Computed values

monoclinic hafnium(IV) oxide, Ti–N complex (Ti_Hf–Nᵢ), charge +2, spin 1/2, about C1 symmetry, nucleus: Hf with 7 O at 2.03 to 2.29 Å and 1 N at 2.93 Å, 2.93 Å from the atom with the most spin; hybrid DFT (HSE06) (remark: the isotropic part lacks core polarization); isotropic hyperfine coupling constant of ¹⁷⁷Hf 19.2 MHz; ¹⁷⁷Hf anisotropic hyperfine parameter b (A∥ = a + 2b) 1.41 MHz